Simulation summary

La5InGa4 (P4/mmm)
functional: DFT (r2SCAN)
5d-projected local density of states at the Fermi level per eV per lanthanum atom: 0.54
4f-projected local density of states at the Fermi level per eV per lanthanum atom: 0.065
5s-projected local density of states at the Fermi level per eV per indium atom: 0.033
5p-projected local density of states at the Fermi level per eV per indium atom: 0.29
4s-projected local density of states at the Fermi level per eV per gallium atom: 0.033
4p-projected local density of states at the Fermi level per eV per gallium atom: 0.24